Computed values

| Crystal | System | Method | Remark | Energy relative to the preferred form with site symmetry 1 [eV] | Mean nearest-neighbor distance of Se [Å] | Displacement of Se from the lattice site [Å] |
|---|---|---|---|---|---|---|
| heavily Se-doped In2O3 (Ia-3) with 3.12% substitution on the In sublattice (9.5×10²⁰ cm⁻³) | periodic array of neutral dopants, site beside 6 O, at the undoped r2SCAN lattice, second-lowest competing form, moved to the site beside 6 O, site symmetry -3 | r2SCAN | not checked against measurements | 0.33 | 2.080 | 0.00 |